Calculated properties

DFT (r2SCAN) run on Ir1 Mn3(101̄0) [P6₃/mmc, No. 194] finished: work function = 4.27 eV
DFT (r2SCAN) run on Ga3 Mn1(101) [P4₂/mnm, No. 136] finished: work function = 4.37 eV
DFT (r2SCAN) run on NaTi2Ta2N5 [C2/m], (103) surface finished: work function = 2.33 eV
DFT (r2SCAN) run on Mg1 N4 W2(501) [Pnnm, No. 58] finished: work function = 4.78 eV
r²SCAN+rVV10 run on Hf3 N6 Na2 Sc6(0001) [P6₃/mmc, No. 194] finished: work function = 3.28 eV
DFT (r2SCAN) run on Mg1 O12 W6(213̄1) [R3̄, No. 148] finished: work function = 5.01 eV
rev-vdW-DF2 run on Bi1 Sc4 Se3(001) [P4/nmm, No. 129] finished: work function = 4.23 eV
DFT (PBEsol) run on Ca1 Ga3 Ni1 Y1(001) [I4̄m2, No. 119], no spin finished: work function = 2.56 eV
DFT (r2SCAN) run on VMo7 [P4/mmm], (113) surface finished: work function = 4.30 eV
DFT (PBEsol) run on HfNb₄C₃NH(010) [Cm, No. 8] finished: work function = 3.49 eV
DFT (r2SCAN) run on sodium(301) [P4₂/mnm, No. 136] finished: work function = 2.65 eV; vs measured: Na (Im-3m): work function 2.8 eV (approximate value)
DFT (r2SCAN) run on Nd2CuGa3 [P6/mmm], (20-21) surface finished: work function = 3.59 eV
DFT (r2SCAN) run on Hf1 N4 Zr4(310) [I4/m, No. 87] finished: work function = 2.66 eV
r²SCAN+rVV10 run on Ga6 K1 Pt1(111) [P4/mmm, No. 123] finished: work function = 3.23 eV
DFT (r2SCAN) run on Ac2 Ga1 Ni2(100) [Immm, No. 71], no spin finished: work function = 2.19 eV
DFT (r2SCAN) run on Ni20GaSn2B6 [Fm-3m], (110) surface, no spin finished: work function = 4.74 eV
DFT (r2SCAN) run on N4 Sc4 Ti1(001) [I4/m, No. 87] finished: work function = 2.76 eV
DFT (r2SCAN) run on C4 Hg4 Zr5(0001) [P3̄m1, No. 164] finished: work function = 4.31 eV
DFT (r2SCAN) run on Cs12Pd5C10 [R-3], (11-20) surface finished: work function = 2.18 eV
DFT (r2SCAN) run on N3 Pd1 Zr2(101̄) [P2₁/m, No. 11] finished: work function = 4.19 eV
DFT (r2SCAN) run on C4 Sc4 Ta1(101) [C2/m, No. 12] finished: work function = 3.44 eV
r²SCAN+rVV10 run on KPtGa4Ge2 [R-3m], (0001) surface finished: work function = 1.58 eV
DFT (r2SCAN) run on N2 O1 Sr1 Zr2(011̄2) [P3̄m1, No. 164] finished: work function = 1.96 eV
DFT (r2SCAN) run on C6 Lu1 Ta5(131) [C2/m, No. 12] finished: work function = 3.27 eV
r²SCAN+rVV10 run on BaLa2IrPdPt [Cmcm], (010) surface finished: work function = 1.92 eV
DFT (r2SCAN) run on Fe1 Si1 Ta4(100) [P4/mcc, No. 124] finished: work function = 4.29 eV
DFT (r2SCAN) run on Ca3 Er1 O16 Sc7 Th1(001) [P2₁, No. 4] finished: work function = 2.24 eV
DFT (r2SCAN) run on Al1 W3(310) [Pm3̄n, No. 223] finished: work function = 4.53 eV
DFT (r2SCAN) run on Ti3Ta2Re4Pd [P4/mmm], (115) surface finished: work function = 4.63 eV
DFT (r2SCAN) run on Co5 Ge1 Pt4(110) [P4/m, No. 83] finished: work function = 4.74 eV
DFT (r2SCAN) run on LiTa5Os4 [C2/m], (100) surface finished: work function = 3.23 eV
DFT (r2SCAN) run on Ga1 Mn2 Ni3(101̄1) [P6₃/mmc, No. 194] finished: work function = 4.09 eV